CdAlSbSe (space group R3m, no. 160), (11-20)-oriented surface, 6.5 Å thick film; r2SCAN+D4; surface energy γ 0.59 J m-2
La2Pt4Ga3Si (space group P-4m2, no. 115), neutral Pt on the Ga site (5-fold site), periodic cell with 30 atoms; DFT (PBEsol); DOS within ~0.4 eV of E_F 0.560 states/eV per atom
Sc2Mn2O7 (space group Fd-3m); DFT (PBEsol); calculated maximum bandgap in the neighbourhood of the Fermi energy 1.197 eV; calculated gap between the highest occupied and lowest unoccupied levels 1.197 eV
CrPt4PdP (space group P4/mmm, no. 123), neutral vacant Pd site, periodic cell with 28 atoms; DFT (PBEsol); average outward displacement of the defect's nearest neighbors -0.053 Å; maximum host-atom displacement Δr_max 0.067 Å
Zr2TiNbN4 (space group P4mm, no. 99), (110)-oriented surface, 8.9 Å thick film; vdW-DF3-opt2; DOS within ~0.2 eV of E_F 0.404 states/eV per atom
ZrMn3In6 (space group Pm, no. 6); DFT (PBEsol); volume per atom 19.2 A^3/atom
Ag2InBS4 (space group I-4, no. 82), (100)-oriented surface, 11.1 Å thick film; hybrid DFT (HSE06); electron affinity 3.42 eV
ikunolite (Bi4S3) (space group R-3m), neutral Bi vacancy (6-fold site), 28-atom cell; HSE06+D3(BJ); DOS within ~0.4 eV of E_F 0.224 states/eV per atom
Y2IrGe (space group P21/m, no. 11); DFT (PBEsol) (remark: without LO-TO splitting); highest optical phonon frequency at Γ 207 cm⁻¹
NbW3S5Te3 (space group P3m1, no. 156), neutral vacant Te site (site 3 of 3), periodic cell with 36 atoms; hybrid DFT (HSE06); DOS within ~0.4 eV of E_F 0.128 states/eV per atom
Ga3NP2 (space group Imm2, no. 44), (010)-oriented surface, 10.9 Å thick film; DFT-LDA; electron affinity 5.05 eV
LaPtInGa2 (space group P4/nmm), (100) surface, 6.6 Å film; DFT (r2SCAN); workfunction 4.03 eV